Simulation summary

crystal & space group & system & theory & remark & result \\
\hline
zinc-blende BN & - & Mg_{B}-V_{N}, charge +1, spin 1/2, about C3v symmetry, nucleus: B with 3 N at 1.48 to 1.49 Å, with the most spin, mean of 3 alike & HSE06 & - & e²qQ/h for ¹¹B 3.44 MHz; asymmetry parameter of the electric-field-gradient (EFG) tensor 0.05; net spin within the atom's Voronoi cell 0.167 electrons; PAW-sphere s spin population of the atom 0.005 electrons; net p-electron spin within the atom's projector augmented-wave sphere 0.067 electrons \\
4H-SiC & P63mc & B on Si's site next to vanadium (V, which isn't a vacancy) on Si's site, 4H polytype, charge -1, spin 1/2, on the hexagonal site of Si and the quasi-cubic site of Si, about C1 symmetry, nucleus: B with 4 C at 1.73 to 1.79 Å, part of the defect, 3.0 Å from the atom with the most spin & HSE06 & - & e²qQ/h for ¹¹B 0.28 MHz; asymmetry parameter of the electric-field-gradient (EFG) tensor 0.20; net spin within the atom's Voronoi cell 0.014 electrons; PAW-sphere s spin population of the atom 0.004 electrons; net p-electron spin within the atom's projector augmented-wave sphere 0.009 electrons \\
sinoite (N2OSi2) & - & Al_{Si}-B_{Si}, charge +1, spin 3/2, about C1 symmetry, nucleus: B with 1 O at 1.43 Å and 3 N at 1.54 to 1.66 Å, part of the defect, 1.59 Å from the atom with the most spin & HSE06 & the sign means little, as η is near 1 & e²qQ/h for ¹¹B -0.94 MHz; asymmetry parameter of the electric-field-gradient (EFG) tensor 0.99 \\
zinc-blende AsGa & F-43m & B_{Ga}-V_{Ga}, charge -1, spin 1, about Cs symmetry, nucleus: B with 4 As at 2.12 to 2.16 Å, part of the defect, 2.12 Å from the atom with the most spin & r²SCAN on HSE06 geometries & - & e²qQ/h for ¹¹B -0.34 MHz; net spin within the atom's Voronoi cell 0.009 electrons \\